DFT results

* SrFeTe₂O₆ in #15: r²SCAN+U average QTAIM atomic volume of Sr 18.8 Å3, average QTAIM atomic volume of Fe 12.3 Å3, average QTAIM atomic volume of Te 20.8 Å3, average QTAIM atomic volume of O 16.9 Å3
* PdAgF₄ in #14: r2SCAN average QTAIM atomic volume of Ag 18.0 Å3, average QTAIM atomic volume of Pd 12.6 Å3, average QTAIM atomic volume of F 12.6 Å3
* Ga₂RhTi₅ in #139: r2SCAN average QTAIM atomic volume of Ti 12.0 Å3, average QTAIM atomic volume of Rh 24.4 Å3, average QTAIM atomic volume of Ga 20.0 Å3
* Zn₂Cd₂KP₃ in #166: r2SCAN average QTAIM atomic volume of K 21.1 Å3, average QTAIM atomic volume of Cd 21.1 Å3, average QTAIM atomic volume of Zn 15.5 Å3, average QTAIM atomic volume of P 28.4 Å3